Computed values

Formula & Space group & System & Functional & Energy of substitution [eV] \\
\hline
half-Heusler TiPtGe & F-43m & Y substituting for Pt, 1 in 8 & r²SCAN+D3(BJ)-ATM & 6.79 \\
Ba5Bi2O2 & P4/mmm & As substituting for Bi (12-fold site), 1 in 8 & DFT-r2SCAN & 0.18 \\